Computed values

Ga(010)/1L-WSe2 was studied in r2SCAN+rVV10, where its unrelaxed work of separation equals 0.418 J/m², its spacing equals 3.00 Å and its work function of the contact equals 4.72 eV.